Computed values

With GGA-PBEsol, we obtain for Ti-doped Σ13 (320)[001] symmetric tilt grain boundary in fcc Cu (one solute atom per 0.69 nm²) (remark: only its sign in r2SCAN was checked against measurements) a Rice-Wang ΔW_sep per solute, no solute migration to a better surface site after cleavage (< 0 embrittling) of 0.87 eV.
With GGA-PBEsol, we obtain for Cl at the coincidence interface of Ir(111) with N-terminated wurtzite AlN(000-1) (one solute atom per 0.77 nm², matched at 4:3 surface cells, rotated by 30°, AlN strained by 1% and 1%) (remark: the same calculation in r2SCAN missed its lab check; an idealized interface, with no sites tried inside the AlN) a solute-induced change in the work of separation per solute atom in the Rice-Wang model, solute on the Ir side after fracture (negative = embrittling) of -3.79 eV.
With r²SCAN, we obtain for Ti at the coincidence interface of Mo(110) with Ta-terminated WC-type TaN(0001) (one solute atom per 1.05 nm², matched at 15:14 surface cells, rotated by 0.4°, TaN strained by 1.4% and -0.7%) (remark: this method missed its lab check; an idealized interface, with no sites tried inside the TaN; the host has moments that may be an artifact) a solute-induced change in the work of separation per solute atom in the Rice-Wang model, solute on the Mo side after fracture (negative = embrittling) of -0.22 eV and an areal change in interface separation energy caused by the solute, solute left on the Mo surface of -0.03 J m-2.
With GGA-PBEsol, we obtain for B at the Σ11 (332) symmetric tilt grain boundary about [1-10] in bcc Mo (one solute atom per 0.93 nm²) (remark: only its sign in r2SCAN was checked against measurements) a Rice-Wang embrittlement energy per solute atom, signed negative for embrittlers and positive for cohesion enhancers, solute at its lowest-energy site on either fracture surface of 0.28 eV.
Calculations on O solute at the Σ7(321)[-111] STGB of fcc Ir (one solute atom per 0.83 nm²) with r²SCAN (remark: only its sign was checked against measurements) yield a Rice-Wang ΔW_sep per solute, no solute migration to a better surface site after cleavage (< 0 embrittling) of -2.19 eV and a change in work of separation per unit area (solute left in its as-cleaved position) of -0.42 J m-2.
Calculations on O at the coincidence interface of Ir(111) with N-terminated TiN(111) (one solute atom per 1.02 nm², matched at 16:13 surface cells, rotated by 13.9°, TiN strained by 0.8% and 0.8%) with GGA-PBEsol (remark: the same calculation in r2SCAN missed its lab check; an idealized interface, with no sites tried inside the TiN) yield a Δ(2γ_int) per solute atom in the Rice-Wang model, solute on the TiN fracture surface (negative = embrittling) of 0.11 eV.
With GGA-PBEsol, we obtain for interstitial C at the Σ5 (310)[001] symmetric tilt grain boundary in fluorite CoSi2 (one solute atom per 0.89 nm²) (remark: not checked against measurements; the fracture surfaces are metastable) a Rice-Wang embrittlement energy per solute atom, signed negative for embrittlers and positive for cohesion enhancers, solute at its lowest-energy site on either fracture surface of -0.53 eV.
Calculations on Ni at the Σ3 (111)[1-10] symmetric tilt grain boundary in bcc W (one solute atom per 0.70 nm²) with r²SCAN (remark: only its sign was checked against measurements) yield a Rice-Wang embrittlement energy per solute atom, signed negative for embrittlers and positive for cohesion enhancers, solute at its lowest-energy site on either fracture surface of 0.22 eV and a Δ(2γ_int), solute at its most stable site on either fracture surface of 0.05 J m-2.